formula & space group & method & density of states within about 0.4 eV of the Fermi level [states/eV per atom] \\
\hline
Al5CoTi & P4/mmm & SCAN & 0.393 \\